Computed values

Formula  Space group  Case  Method  Strain energy E_s [meV atom⁻¹]  Direction-averaged in-plane stress σ_ip (positive for tension) [GPa]
cubic BaZrO3  Pm-3m  -1.6% biaxial strain in the (110) plane  rigid-ion Morse (force field)  8.458  -5.898